At the r²SCAN+rVV10 level, a slab model of the tetragonal ZrO2 (112) surface (P42/nmc, free-standing, 8 cation layers) (indexed on a 3.6 × 3.6 × 5.2 Å cell, with 1 H2O taken up on each face per 37 Å² cell) (remark: not checked against measurements; it may have no barrier to the lower form; only metastable) shows a mean cation–O bond length for 3-coordinate O at the surface of 2.11 Å, a mean Bader charge q_B of μ_3-O at the surface of -1.31 e, a ⟨d_M–OH⟩ for 1-coordinate surface OH of 1.96 Å and a net Bader charge averaged over surface OH units each bonded to 1 metal ion of -0.64 e.